DFT results

Q: What does r²SCAN+rVV10 shifted to the HSE06 gap give for C9H14N2O6 (P21, #4)?
A: The RI (long-wavelength limit) is 1.63, the ε_∞ is 2.65, the optical constant n at 589 nm is 1.65, the long-wavelength birefringence is 0.194, the double refraction for 589 nm light is 0.208 and the Abbe number is 47.

Task: estimate the r²SCAN shifted to the HSE06 gap result for barium copper fluoride (BaCu2F8) (P-1, #2).
Answer: RI (long-wavelength limit) 1.67, ε_∞ 2.79, optical constant n at 589 nm 1.73, long-wavelength birefringence 0.079, double refraction for 589 nm light 0.082 and Abbe number 15

Task: estimate the r²SCAN shifted to the HSE06 gap result for copper niobium oxide (Cu2Nb8O21) (C2/m, #12).
Answer: RI (long-wavelength limit) 2.52, ε_∞ 6.36, optical constant n at 589 nm 2.92, long-wavelength birefringence 0.167, double refraction for 589 nm light 0.592 and photon energy at which the direct absorption coefficient reaches 1 μm⁻¹ 2.18 eV

Q: What does r²SCAN+U shifted to the HSE06 gap give for magnesium cobalt iron oxide (Mg14CoFeO16) (Pmmm, #47)?
A: The RI (long-wavelength limit) is 1.75, the ε_∞ is 3.07, the optical constant n at 589 nm is 1.77, the long-wavelength birefringence is 0.016, the double refraction for 589 nm light is 0.019 and the Abbe number is 51.